{"formula": "beta-Si3N4", "case": "P_Si–V_N, charge -3, spin 1/2, on the N site with 3 Si at a mean 1.74 Å, about Cs symmetry, nucleus: Si with 4 N at 1.72 to 1.74 Å, 4.52 Å from the atom with the most spin, mean of 2 alike", "xc": "HSE06", "remark": "its atoms moved far from the named sites", "local spin population from Voronoi analysis [electrons]": 0.005, "Ns↑ − Ns↓ in the atom's PAW sphere [electrons]": 0.002, "atomic p spin population ρp (PAW sphere) [electrons]": 0.003, "d-orbital spin population in the atom's PAW sphere [electrons]": 0.001}
{"formula": "zincblende SiGe", "sg": "F-43m", "case": "C_i center, an ordered alloy, charge -1, spin 1/2, about Cs symmetry, nucleus: Si with 1 C at 1.78 Å and 3 Ge at 2.37 to 2.49 Å, 3.07 Å from the atom with the most spin", "xc": "r2SCAN on HSE06 geometries", "local spin population from Voronoi analysis [electrons]": 0.017}
{"formula": "monoclinic HfO2", "case": "F_i–H_i, charge +1, spin 1/2, about C1 symmetry, nucleus: Hf with 7 O at 2.07 to 2.20 Å, 2.17 Å from the atom with the most spin", "xc": "PBEsol on HSE06 geometries", "local spin population from Voronoi analysis [electrons]": -0.012}
{"formula": "diamond-cubic Ge", "sg": "Fd-3m", "case": "V_Ge–V_Ge, at the measured lattice, charge -3, spin 1/2, about C1 symmetry, nucleus: Ge with 4 Ge at 2.45 to 2.52 Å, 2.52 Å from the atom with the most spin", "xc": "r2SCAN on HSE06 geometries", "remark": "probably depends on the cell's size; sensitive to the k-mesh", "local spin population from Voronoi analysis [electrons]": 0.043}
{"formula": "α-quartz SiO2", "sg": "P3_221", "case": "Mg_Si–V_O, charge +1, spin 1/2, about C1 symmetry, nucleus: Si with 4 O at 1.59 to 1.67 Å, 1.67 Å from the atom with the most spin", "xc": "DD-PBE0 on HSE06 geometries", "remark": "HSE06, which gave the structure, may spread the hole too far", "local spin population from Voronoi analysis [electrons]": -0.009}
{"formula": "diamond cubic Si", "sg": "Fd-3m", "case": "Pt on Si's site next to interstitial F, charge 0, spin 1/2, about Cs symmetry, nucleus: Si with 4 Si at 2.35 to 2.37 Å, 3.81 Å from the atom with the most spin, mean of 2 alike", "xc": "PBEsol on HSE06 geometries", "remark": "not a gapped ground state in this method; sensitive to the k-mesh", "local spin population from Voronoi analysis [electrons]": 0.030}
{"formula": "ZrHfO4", "sg": "Pc", "case": "V_O–V_O, polar orthorhombic phase, Hf and Zr in alternate (001) planes, charge -1, spin 1/2, on the O site with 2 Hf and 2 Zr at a mean 2.19 Å and the O site with 2 Hf and 2 Zr at a mean 2.19 Å, about C1 symmetry, nucleus: Hf with 5 O at 2.03 to 2.21 Å, 3.31 Å from the atom with the most spin", "xc": "HSE06", "remark": "this charge is never the stable one", "local spin population from Voronoi analysis [electrons]": 0.066, "Ns↑ − Ns↓ in the atom's PAW sphere [electrons]": 0.002, "atomic p spin population ρp (PAW sphere) [electrons]": 0.003, "d-orbital spin population in the atom's PAW sphere [electrons]": 0.016}
{"formula": "4H-SiC", "case": "V_Si–H_i, 4H polytype, charge -2, spin 1/2, on the quasi-cubic site of Si, about C1 symmetry, nucleus: C with 3 Si at 1.83 to 1.84 Å, with the most spin", "xc": "r2SCAN on HSE06 geometries", "local spin population from Voronoi analysis [electrons]": 0.656}